Calculated properties

Ti₅VPd₃ (Fmm2, #42)
functional: HSEsol
remark: doubtful: it includes the strain energy of another functional's geometry
energy of mixing from Ti2Pd and V2Pd in the I4/mmm structure: 6.644 meV/atom